Computed values

Task: estimate the DFT (PBEsol) result for a single manganese atom on the (0001) face of ruthenium (remark: the same calculation in r2SCAN+rVV10 missed its lab check on barriers).
Answer: surface migration energy by the hopping mechanism, easiest direction 0.206 eV

Q: What does DFT (LDA) give for Ge-doped wurtzite Al0.75Sc0.25N with Ge on 6.25% of cation sites and charge-compensating vacancies on 2.08% of cation sites (unstressed, one Al32Sc12Ge3N48 SQS, uniform polarity inversion across the flat-layer hexagonal state) (remark: the same calculation in r2SCAN+rVV10 missed its lab check; real films switch at far lower fields)?
A: The E_c,int from the path's maximum slope, forward direction is 14.9 MV/cm and the intrinsic coercive field for backward switching, from the steepest slope of the energy path is 14.9 MV/cm.

Q: What does ωB97M-V//r2SCAN+rVV10 give for EtNH2 adsorbed on bare α-Al2O3(0001) (adsorbed as the whole molecule, 0.73 per square nanometre)?
A: The ΔE_ads (negative means binding) is -2.14 eV.

Q: What does rev-vdW-DF2 give for an ordered monolayer of the thiol C11H24S (R-SH → RS* + ½ H2, R = undecyl) on bare Ag(111) surface (3.97 molecules/nm², 2 per cell) (remark: not checked against measurements)?
A: The work function of the unfunctionalized surface is 4.80 eV.

Q: What does HSE06 on r2SCAN geometries give for F-43m GaAs containing 6.9×10²⁰ cm⁻³ of Be_Ga defects (3.12% of Ga sites) (periodically doped with neutral impurities, r2SCAN cell parameters from before doping, excluding SOC) (remark: this method missed its lab check)?
A: The theoretical band-gap change ΔE_g for jellium hole doping of the pure host to the same carrier concentration is -0.017 eV, the absorption-edge blueshift for the pristine host with as many holes and a uniform compensating background is 0.424 eV, the hole optical mass in the jellium-doped pure host at equal carrier density is 0.401 mₑ and the unscreened ħω_p (undoped host, same hole concentration in jellium) is 1.54 eV.

Q: What does PBE0-D3(BJ)/SMD//B3LYP-D4 with 12 explicit outer waters give for the dissociation of aqueous [Pb(C3H4N2)(H2O)3]²⁺ into [Pb(C3H4N2)(OH)(H2O)2]⁺ and H⁺ (ligand, in any protonation state: imidazole) (remark: the same calculation in ωB97M-V/SMD missed its lab check; the method's mean absolute error on like measurements is 2.2 log units)?
A: The acid dissociation constant (pKa) at 25 °C is 6.3.

Task: estimate the DFT (r2SCAN) result for the (F_N–F_N) defect complex in wurtzite gallium(III) nitride (charge state +2) (remark: such values missed their lab check, which had only other elements).
Answer: initial-state Ga 2p core-level binding energy shift relative to the pristine crystal for an atom 1.7 Å from the defect center 1.26 eV, initial-state Ga 2p ΔBE referenced to the defect-free host (1 atom, distance to defect center 2.5 Å, algebraic minimum over 2 nonequivalent sites at that distance) 1.39 eV, initial-state ΔE_B(Ga 2p) w.r.t. perfect crystal (one atom at r = 2.5 Å from defect center, higher-valued of 2 site types at this r) 1.49 eV, ΔE_B(Ga 2p) relative to the perfect crystal (initial state, mean of 2 atoms 2.7 Å from the defect centre) 1.45 eV, initial-state Ga 2p core-level binding energy shift relative to the pristine crystal for an atom 3.2 Å from the defect center 0.76 eV and initial-state Ga 2p core-level binding energy shift relative to the pristine crystal for an atom 3.3 Å from the defect center 0.57 eV

Q: What does DFT (r2SCAN) give for a Zn atom (bonded to 4 O; 2.60 Å from the defect) at interstitial H (charge +1; as a hydroxyl; nearest metals Ga at 2.4 Å, Zn at 2.6 Å, Ga at 2.6 Å, Ga at 3.1 Å and Zn at 3.1 Å) in amorphous InGaZnO4 (remark: such values missed their lab check; a learned potential made the glass)?
A: The C_Q (e²qQ/h) of ⁶⁷Zn is 23.0 MHz and the EFG asymmetry parameter η is 0.62.

Q: What does r2SCAN + Boltzmann transport with a constant mean free path give for LaOs4B4 (P42/n, #86) (r2SCAN-relaxed structure) (remark: this method missed its lab check)?
A: The Hall carrier density at 295 K from the absolute value of the average Hall coefficient is 1.80 ×10²² cm⁻³ and the Hall mobility at 295 K divided by the mean free path in nm is 1.70 cm2/V·s.

Q: What does rev-vdW-DF2 give for the CH3CH(CH3)O adsorbate on Mo(110) (remark: this method missed its lab check)?
A: The formation energy (gas-phase references: CH4, H2O, H2) is 0.23 eV.

Task: estimate the HSE06 ΔSCF on r2SCAN+rVV10 geometries result for a C atom (bonded to H and 2 C; one of 5 alike) of intact adsorbed aniline on fluorinated monoclinic HfO2(-111) surface (18.3 F/nm²) (coverage 0.76 × 10¹⁴ cm⁻²) (remark: its lab check passed, but had no case like this; the surface is metastable, as it has a lower form; a bond of the surface opens).
Answer: C 1s core-level binding energy (CLBE, from the surface's pre-adsorption vacuum level, aligned to one measured peak) 290.86 eV

Q: What does r2SCAN+rVV10//rev-vdW-DF2 give for the reaction Al(CH3CH(CH2)CH3)2(Cp)* → Al(CH3CH(CH2)CH3)(Cp)* + CH3CH(CH2)CH3* on Al-terminated θ-CuAl2(001) (remark: the same calculation in rev-vdW-DF2 missed its lab check)?
A: The forward barrier E_a,fwd, referenced to the adsorbed reactant is 0.44 eV and the TS energy vs. gas-phase reactant is -0.85 eV.

Task: estimate the r2SCAN molecular dynamics result for the recoil ejection of Cl from the surface of initially clean Si(100)-p(2×2) (asymmetric dimers) with 3.4 HCl/nm² added (PKA: outermost Cl with 1 Cl–Si bond to the surface, E_PKA = 5.032 eV, direction: outward normal, cell: 1.18 nm², temperature: 0 K, one trajectory).
Answer: potential energy gain after 10.18 fs 0.92 eV, potential energy gain after 22.54 fs 2.10 eV, potential energy gain after 37.94 fs 3.12 eV, potential energy gain after 55.54 fs 3.81 eV, potential energy gain after 79.74 fs 4.12 eV and potential energy gain after 108.34 fs 4.20 eV

Q: What does optB88-vdW//rev-vdW-DF2 give for the elementary step *NH3 + *F → *NH2 + *HF on the Si-terminated (011) surface of PtSi (b < a < c setting) (remark: not checked against measurements)?
A: The energy of reaction with all species adsorbed separately is 1.57 eV.

Q: What does r2SCAN-D4//PBE0-D3(BJ) give for the gas-phase reaction WO2Br2 → WOBr2 + O (remark: not checked against measurements; a ground state's spin is unsure)?
A: The molar reaction enthalpy at 298 K is 698.7 kJ mol⁻¹.

Q: What does r2SCAN ΔSCF on r2SCAN+rVV10 geometries give for a B atom (bonded to 3 Cl, and to Si of the surface) of intact adsorbed BCl3 on pristine NiSi(010) in the Pnma setting with b as the smallest lattice parameter (coverage 0.89 × 10¹⁴ cm⁻²) (remark: not checked against measurements; the thin slab distorts; the surface is metastable, as it has a lower form; at best metastable, as a reacted form is lower)?
A: The ΔE_B(B 1s) relative to B bound to 3 Cl in BCl3(g), with the adsorbate-free work function φ added to the Fermi-referenced E_B is -3.98 eV, the B 1s binding-energy shift excluding final-state relaxation, with the pre-adsorption surface work function added (reference: B bonded to 3 Cl in gas-phase BCl3) is -1.05 eV and the screening contribution to the B 1s binding energy shift with respect to B bound to 3 Cl in gaseous BCl3, with the work function of the adsorbate-free surface added is -2.93 eV.